crystal & symmetry & system & theory & result \\
\hline
MgPb$_4$S$_5$ & R$\bar{3}$m, rhombohedral & -1.5% uniaxial strain parallel to [11$\bar{2}$0] & DFT (LDA) & calculated smallest direct gap 0.568 eV \\
Mg$_2$YAsO$_6$ & R3, rhombohedral & R3-type order, 46% pairs of dissimilar atoms & DFT-PBEsol & total energy with respect to the R3 configuration with 100% unlike-atom pairs -19.35 meV/atom \\